GGA-PBEsol predicts that a (100) slab of RhMnSrGe2 (thickness ≈ 8 Å) has a computed electronic band gap of 0.00 eV.